Computed values

- a-SiO<sub>2</sub> with a surface OH coverage of 4.1 per nm², tricarbonyl(trimethylenemethane)ruthenium adsorbed on a full inhibitor layer of (tert-butyl)(dimethylamino)dimethylsilane (bound by SiMe2(tBu)(NMe2) + H* → SiC6H15* + C2H7N; 2.1 per nm²), 1.45 nm² cell: r2SCAN+rVV10 (remark: one patch of a glass that a learned potential made; the slab has a lower form) shortest distance from the molecule's H to the surface's O 2.43 Å, height of the precursor's Ru above the undisturbed layer's top heavy atom 0.4 Å, net Bader charge of the adsorbed molecule -0.02 e